Calculated properties

1. monoclinic SiGe5N8 (Pm, monoclinic), -3% biaxial strain in the (010) plane: TPSS calculated bandgap 2.96 eV
2. trigonal ZrSi7C8 (P3m1, trigonal): PBE directional harmonic mean hole mass ⟨1/mh*⟩⁻¹ 0.892 m_e
3. tetragonal HfTiN2 (P4/mmm, tetragonal), -1.5% biaxial strain in the (001) plane: PBEsol density of states within about 0.2 eV of the Fermi energy 0.388 states/eV per atom, Fermi-surface average of vF 7.537 10⁵ m/s, E(ε) − E(0) 10.75 meV per atom, ⟨σ∥⟩ (tension positive) -11.20 GPa
4. orthorhombic PdMnS2 (Pmm2, orthorhombic): PET-OMat-S (machine-learned potential) (remark: not the ground state) modulus of rigidity (Hill average) 12.26 GPa, modulus of elasticity (Hill average) 34.19 GPa, Poisson's ratio from the Hill-averaged bulk and shear moduli 0.395, aggregate compressional wave velocity VP 3.815 km/s, S-wave velocity of the polycrystalline material 1.590 km/s, θD from elastic constants 199.6 K
5. cubic SrCaTi2O6 (Fm-3m, cubic): PBEsol cell volume per atom 11.6 Å³/atom
6. WTe2, 2D slab, -0.5% biaxial strain in its plane: optB86b-vdW E(ε) − E(0) 0.663 meV per atom, avg. in-plane σ2D (tension > 0) -0.563 N/m
7. alpha-Zr (P63/mmc, hexagonal), +2.25% shear strain between [0001] and [1-100]: PBEsol (remark: without LO-TO splitting) top zone-centre optical mode 168 1/cm
8. monoclinic SnSi7C8 (Pm, monoclinic): GFN1-xTB (tight binding) compression modulus 198 GPa